Crystal; Symmetry; Case; Functional; Remark; Isotropic ²⁹Si hyperfine coupling a [MHz]; Axial ²⁹Si hyperfine coupling b (A∥ = a + 2b) [MHz]
4H-SiC; -; Al-Cl pair (Al_Si–Cl_C), 4H polytype, charge +1, spin 1/2, on the hexagonal site of C and the hexagonal site of Si, about Cs symmetry, nucleus: Si with 3 C at 1.83 Å, 1 Cl at 2.48 Å and 3 Si at 2.62 to 2.64 Å, with the most spin; r2SCAN on HSE06 geometries; the isotropic part lacks core polarization; -129; -43.7
diamond cubic Si; Fd-3m; Se-Ni pair (Se_Si–Ni_i), charge +1, spin 1/2, about Cs symmetry, nucleus: Si with 1 Ni at 2.31 Å, 3 Si at 2.34 to 2.36 Å and 1 Se at 2.68 Å, 4.21 Å from the atom with the most spin, mean of 2 alike; DD-PBE0 on HSE06 geometries; "probably depends on the cell's size; the isotropic part lacks core polarization"; -10.9; -9.56